DFT-HSE06 run on CrRu3 (space group P6_3/mmc), (10-10) surface, d_slab = 11.5 Å finished: workfunction = 4.64 eV